Ca4 Li2 N1 P1 Se2 (I4/mmm)
functional: HSE06 hybrid DFT
remark: doubtful: it includes the strain energy of another functional's geometry
energy of mixing from LiCa2NSe and LiCa2PSe in the P4/mmm structure: -18.54 meV/atom